DFT results

| formula | symmetry | case | functional | remark | result |
|---|---|---|---|---|---|
| baddeleyite (zirconium(IV) oxide) | - | Mg–Hf complex (Mg_{Zr}–Hf_{Zr}), charge -1, spin 1/2, about C1 symmetry, nucleus: Zr with 7 O at 2.05 to 2.26 Å, 4.73 Å from the atom with the most spin | DD-PBE0 on HSE06 geometries | this charge is never the stable one; the isotropic part is numerically unsure by about 3 MHz; the isotropic part lacks core polarization | ⁹¹Zr Fermi contact term A_iso -1.15 MHz |
| freestanding (110)-oriented rutile TiO2 (P42/mnm) film 6 cation layers thick | - | 2×1 cell, bare, 1 Si_Ti per 38 Å² cell, dopants in the outermost cation layer | r2SCAN on r2SCAN+rVV10 geometries | the same calculation in r2SCAN+rVV10 missed its lab check | energy change on moving Si from the middle of the film to this site (negative if favorable) -0.124 eV per Si |
| β-Ga2O3 | C2/m | Zr on Ga's site next to a vacancy of Ga, charge -2, on the Ga site with 4 O at 1.84 to 1.87 Å | r²SCAN | such values missed their lab check, which had only other elements | initial-state Ga 2p core-level binding-energy shift relative to the perfect crystal, averaged over 4 atoms 2.9 Å from the defect center -0.53 eV; initial-state Ga 2p core-level binding-energy shift relative to the perfect crystal, averaged over 3 atoms 3.4 Å from the defect center -0.57 eV |
| wurtzite Zn0.67Mg0.33O with Ge on 4.17% of the cation sites and compensating vacancies on 4.17% of the cation sites | - | stress-free, one quasi-random Zn28Mg16Ge2O48 cell, single domain | r2SCAN+rVV10 | not checked against measurements | piezoelectric tensor element e33 1.59 C/m2; piezoelectric tensor element e31 -0.56 C/m2; piezoelectric tensor element e15 -0.43 C/m2; e31,f -1.51 C/m2 |
| step RuF5* → RuF4* + F* on H-precovered CsCl-type RuSi(110) (Ru/Si termination, 10.3 H nm⁻²) | - | surface cell area 0.97 nm² | RPBE//rev-vdW-DF2 | the layer rearranges into a higher form than its reference, and a lower one may exist; it may split as it lands; the barrier may be far too high, as the path may not begin at the reactant's lowest pose; the barrier may be far too high, as the top wasn't joined to the reactant; no saddle, as the path falls straight to the products | ΔE_max of the proposed path vs. adsorbed reactant 0.66 eV |
| gaseous La(OEt)2 | - | name: diethoxolanthanum | ωB97M-V//ωB97X-D3(BJ) | not checked against measurements | IE_ad 4.67 eV |
| Cd atom dissolved interstitially in amorphous Si3N4 | - | for q = +2, averaged over cells with only the lowest-energy site of each counted | r²SCAN | this method missed its lab check; a learned potential made the glass; the guest binds to a flaw of the glass in some cells | shortest Cd–X distance (X = any atom) 2.12 Å |
| GaAs (F-43m) with F on 3.12% of the As sites (6.9×10²⁰ cm⁻³) | - | periodic impurities in the neutral charge state, lattice vectors from r2SCAN before doping, defect point group C_2v, SOC off | HSE06 on r2SCAN geometries | not checked against measurements | energy shift of the top of the valence band on doping, with the cores of the host atoms lined up -0.088 eV; remaining spectral weight at the top of the valence band 87 %; fraction of the valence band edge state on fluorine 0.3 %; doping-induced conduction band edge shift (aligned at the host cores) 0.108 eV; fraction of spectral weight preserved at the conduction band edge 80 %; proportion of the CBM wavefunction residing on F 0.1 % |
| RuTi | Pm-3m | O trapped at a vacancy of Ru, O next to 1 Ru and 4 Ti, including the vacancy's formation, O taken from O2 gas, removed Ru referred to the pure element | PBEsol on rescaled r2SCAN geometries | not checked against measurements | energy of solution ΔE_sol (ZPE not included) -1.37 eV; impurity solution energy after r2SCAN zero-point correction -1.33 eV |
| gas-phase reaction Ru(acac)2(CO) + C6H5OH → RuH(OC6H5)(acac)2(CO) | - | second reactant: a molecular model of a phenolic hydroxyl; surface modeled: an oxidised carbon mask, or a resist; acac: acetylacetonate | ωB97M-V//ωB97X-D3(BJ) | - | κ_Eck at 100 °C for the highest TS along the path on the singlet PES 1; κ_Eck at 200 °C for the highest TS along the path on the singlet PES 1; κ_Eck at 300 °C for the highest TS along the path on the singlet PES 1; κ_Eck at 400 °C for the highest TS along the path on the singlet PES 1 |
| stibnite diantimony trisulfide | Pnma | Pd-for-Sb substitution (Pd_{Sb}), 4c Wyckoff site, 5 S neighbors, mean distance 2.70 Å | r2SCAN+rVV10 with HSE06 band edges | such peaks were too low in GaN | photoluminescence peak energy for radiative recombination of a valence-band hole with the defect in charge state -3 0.52 eV |
| polar orthorhombic (Pca21) HfO2 with K on 6.25% of the cation sites and compensating vacancies on 4.69% of the O sites | - | stress-free, one quasi-random Hf30K2O61 cell, single domain, axis 1 the long one and 3 along the polarization as counted from fluorite | LDA | not checked against measurements; the polar phase is strongly distorted | C44 73 GPa; C55 80 GPa; C66 86 GPa |
| gaseous triplet CuH(acac)I | - | acac: acetylacetonate | ωB97X-D3(BJ) | a species has a lower, rearranged form; a species is a high-lying triplet, not what would really form | magnitude of the dipole moment 6.16 D |
| gas-phase ion-pair formation e⁻ + Cu(acac)(PMe3) → Cu(PMe3)⁺ + acac⁻ + e⁻ | - | acac: acetylacetonato | ωB97M-V//ωB97X-D3(BJ) | not checked against measurements | thermochemical threshold at 0 K 6.67 eV |
| amorphous CaMgSi2O6 | - | one He atom, at one cell's bottleneck, centred 1.92 Å from the nearest atom of the undisturbed glass, closest contact He to Ca 2.14 Å | rev-vdW-DF2 on r2SCAN+rVV10 geometries | not checked against measurements; a learned potential made the glass; bonds of the glass change; what the saddle joins is unconfirmed; the barrier is only a lower bound for its path | energy barrier for permeation from the gas phase to the highest saddle point on the most favourable path through the glass 0.86 eV; activation energy for diffusion, from the most stable site to the top of the easiest path through the glass 0.74 eV |
| single fluorine atom on a suspended graphene membrane with one six-membered ring removed and the 6 pore-rim atoms replaced by oxygen | - | - | HSE06-D3(BJ) on r2SCAN+rVV10 geometries | r2SCAN+rVV10 missed the one such barrier measured; an electronic state is unsure; partly strain, at r2SCAN+rVV10's lattice constant | energy barrier for passing through the sheet from the landing site 2.00 eV; energy of the membrane-crossing transition state relative to the separated atom and sheet -0.20 eV; permeation transition-state energy relative to ½ F2 0.56 eV; transition-state energy for passing through, relative to an adatom on the pristine sheet 1.04 eV |